Computed values

When a freestanding 1.81-nm-thick (110)-oriented thin film of moly disilicide (MoSi₂) (space group I4/mmm, tetragonal) (slab of 8 atomic layers, ordered O adlayer (5.6 atoms/nm²) on the top surface) is calculated with r²SCAN, the perpendicular offset Δz of O above the highest-lying atom of the film is 1.17 Å, the closest contact distance from adsorbed oxygen to any silicon atom is 1.81 Å and the closest contact distance from adsorbed oxygen to any molybdenum atom is 2.21 Å. We ran r²SCAN on a freestanding 1.13-nm-thick (110)-oriented thin film of cobalt disilicide (CoSi₂) (space group Fm3̄m, cubic) (slab of 6 atomic layers, ordered O adlayer (5 atoms/nm²) on the top surface) and found that its perpendicular offset Δz of O above the highest-lying atom of the film is 1.07 Å and its closest contact distance from adsorbed oxygen to any silicon atom is 1.69 Å. We ran r²SCAN on a freestanding 0.68-nm-thick (110)-oriented thin film of iridium (Ir) (space group Fm3̄m, cubic) (slab of 5 atomic layers, ordered O adlayer (9.5 atoms/nm²) on the top surface) and found that its perpendicular offset Δz of O above the highest-lying atom of the film is 1.38 Å and its closest contact distance from adsorbed oxygen to any iridium atom is 1.94 Å.